Pd5Ni in C2/m; EAM (force field); B$_0$: 190 GPa
ZnCl$_2$, 2D sheet, under an in-plane biaxial strain of +1.5%; DFT-PBEsol; ⟨d$_{NN}$⟩: 2.458 Å; distance between the outermost atomic planes: 2.683 Å; minimum first-shell distance around Cl: 2.458 Å; longest Cl–X distance (X = first-shell neighbor): 2.458 Å
Ag2SnSSe2 in Cmc21; hybrid DFT (HSE06); calculated electronic band gap: 0.84 eV
MgSr$_2$Te$_3$ in P$\bar{3}$m1; WC; electron effective mass: 0.36 mₑ
Pb2CoTeO6 in R-3; PBEsol+DMFT; long-time d-shell moment in the paramagnet (maximum over sites): 2.857 μ_B; largest equal-time local magnetic moment of any d shell: 2.884 μ_B
Zn$_4$CuLi$_3$Pd$_4$Ba$_4$ in R3m; hybrid DFT (HSE06); formation energy: -0.46 eV per atom
B2 CuTi in Pm$\bar{3}$m; DFT-PBEsol; density: 6.579 g/cc; ⟨d$_{NN}$⟩: 2.634 Å; unit-cell parameter a: 3.041 Å; average of the 8 shortest interatomic distances from the Cu site: 2.634 Å; vs experimental value: CuTi (amorphous): density 6.25 g/cm³
CdRb$_2$CsF$_5$ in Immm, (100)-plane biaxial strain: -1.5%; hybrid DFT (HSE06); unit-cell parameter a: 4.478 Å; unit cell dimension b: 6.519 Å; lattice constant c: 12.99 Å; density: 4.478 g/cc; ⟨d$_{NN}$⟩: 2.456 Å; minimum first-shell distance around Rb: 2.709 Å